Simulation summary

| formula | case | theory | remark | result |
|---|---|---|---|---|
| O vacancy with added H near the amorphous SiO2/amorphous InGaZnO4 interface | at a depth of 0.7 Å in amorphous InGaZnO4 from interface 2 | DFT-r2SCAN | one site in one model; a lower structure may be missing; the passivant doesn't stay bonded at the defect; includes a wider rearrangement of the stack; its depth differs with its charge; not checked against measurements | binding energy (positive if bound) relative to interstitial H 4.1 Å into the amorphous SiO2, Fermi level at the VBM of amorphous InGaZnO4 0.83 eV; Eb (positive if bound) vs. interstitial H 4.1 Å into amorphous SiO2, EF at the conduction band minimum of amorphous InGaZnO4 0.83 eV |
| Si dangling bond with three O neighbors and an added H atom near the polar 4H-SiC/SiO2 interface | 4.6 Å into the amorphous SiO2 from interface 1, the Si face (0001) of 4H-SiC against SiO2 | DFT-r2SCAN | one site in one model; a lower structure may be missing; the same calculation in HSE06 missed its lab check | binding energy (positive if bound) relative to interstitial H 4.1 Å into the amorphous SiO2 (Fermi level at the VBM of 4H-SiC) 0.40 eV; binding energy (positive if bound) relative to interstitial H 4.1 Å into the amorphous SiO2 (Fermi level at mid-gap of 4H-SiC) 3.00 eV; binding energy (positive if bound) relative to interstitial H 4.1 Å into the amorphous SiO2 (Fermi level at the CBM of 4H-SiC) 3.07 eV |